Calculated properties

| formula | space group | case | method | v_median of heat carriers along the axis of largest κ [km/s] | median τph (heat carriers, highest-κ direction) [ps] |
|---|---|---|---|---|---|
| Cs3AlGe2O7 | C2/c | at 300 K | r2SCAN meta-GGA | 1.5 | 3.2 |